Formula	Case	Method	Remark	Initial-state oxygen 1s core-electron binding energy minus its mean value in the film without defects [eV]	Initial-state O 1s core-level shift (CLS) from the same atom's binding energy in the pristine structure [eV]
amorphous InGaZnO$_{4}$ with a low mass density of 4.75 g cm⁻³	O atom (bonded to 1 In and 2 Zn; 3.89 Å from the defect) at interstitial H (charge -1; as H on metal; nearest metals Ga at 1.6 Å, Zn at 2.4 Å, Ga at 3.3 Å, Zn at 3.4 Å and Zn at 3.5 Å)	r2SCAN	not checked against measurements; a learned potential made the glass; usually not the lowest form at this charge; without the cell's charged background, about 0.2 eV higher per unit of positive charge; with the core hole its sign may differ	-0.23	0.04